compound & space group & theory & calculated VBM–CBM gap [eV] & experimental value \\
\hline
Sc$_{2}$Sn$_{2}$O$_{7}$ & P2$_{1}$/c & r2SCAN meta-GGA & 3.07 & - \\
ZrTe$_{4}$ & P2$_{1}$/m & HSE06 hybrid DFT & 0.65 & - \\
TeSe & P1 & HSE06 hybrid DFT & 1.02 & Se0.5Te0.5 (alloy, P3121): optical gap = 0.75 eV (approximate, nominal composition, optical absorption) \\
triclinic Mg$_{2}$B$_{2}$O$_{5}$ & - & an optimally tuned hybrid & 9.21 & - \\
ordered Mg$_{0.5}$Zn$_{0.5}$Te$_{0.5}$Se$_{0.5}$ & R3m & G0W0 with spin-orbit coupling & 1.82 & - \\
Al$_{2}$GeSe & I$\bar{4}$2d & HSE06 hybrid DFT & 1.81 & - \\
PtGeSe & Pca2$_{1}$ & HSE06 hybrid DFT & 0.91 & - \\
KSc(SO$_{4}$)$_{2}$ & C2/m & r²SCAN+rVV10 & 4.99 & - \\
clinopyroxene LiGe$_{2}$VO$_{6}$ & - & HSE06 hybrid DFT & 3.32 & - \\
C$_{14}$Cl$_{2}$F$_{8}$ & P2$_{1}$/c & r²SCAN+D4 & 1.77 & - \\
CaMgS$_{2}$ & R$\bar{3}$m & HSE06 hybrid DFT & 3.77 & - \\
AgIn$_{3}$Sb$_{2}$Te$_{2}$ & P$\bar{4}$m2 & HSE06 hybrid DFT & 0.45 & - \\